| formula | space group | system | method | remark | result | experiment |
|---|---|---|---|---|---|---|
| Mg-Ti co-doped wurtzite AlN with 4.17% Mg and 4.17% Ti on the cation sites | - | relaxed lattice parameters and positions (zero stress), one Al44Mg2Ti2N48 SQS, no configurational averaging | DFT-HSE06 | not checked against measurements | lattice constant a 3.125 Å; c-axis length 4.976 Å | - |
| V2H | I4_1/amd, tetragonal | - | DFT-r2SCAN | - | a 5.856 Å; unit cell dimension c 6.645 Å | a = 6.035 Å (β1, tetragonal, neutron diffraction) |
| rock-salt MgO with 1 Be for Mg in 16 formula units | - | (111) film clamped to the lattice of VN, space group Cm, pseudocubic axes a ≤ b ≤ c | r2SCAN+rVV10 | not checked against measurements | a 4.132 Å; lattice parameter b 4.132 Å; cell length c 4.144 Å; V/f.u. 17.67 Å3; largest departure of a unit-cell angle from 90° 1.2 degrees | - |
| layered hexagonal (held flat) Zn0.67Mg0.33O with uncompensated vacancies on 6.25% of the O sites | - | relaxed lattice parameters and positions (zero stress), one Zn32Mg16O45 SQS, no configurational averaging | DFT-PBEsol | not checked against measurements | lattice constant a 3.405 Å; c-axis length 4.380 Å | - |
| polar orthorhombic (Pca21) HfO2 with Al on 6.25% of the cation sites and compensating vacancies on 1.56% of the O sites | - | (111) film at -2% biaxial strain, one quasi-random Hf30Al2O63 cell | DFT-r2SCAN | not checked against measurements; the polar phase is strongly distorted | lattice constant a 5.226 Å; lattice constant b 5.010 Å; c-axis length 5.034 Å | - |
| HfO2 (Pca2₁) doped with Ti at 6.25% of the cation sublattice | - | relaxed lattice parameters and positions (zero stress), one Hf30Ti2O64 SQS, no configurational averaging | DFT (LDA) | not checked against measurements | lattice constant a 5.170 Å; lattice constant b 4.958 Å; c-axis length 4.982 Å | - |
| B20 PdAl | - | - | DFT-PBEsol | - | a 4.8504 Å | a = 4.867 Å (FeSi type (B20), high-temperature phase) |
| random wurtzite Zn0.833Cd0.167O alloy | - | - | DFT-r2SCAN | - | lattice constant a 3.296 Å; lattice constant c 5.293 Å; mean Cd-O bond distance 2.176 Å; mean O-Zn bond distance 1.978 Å | - |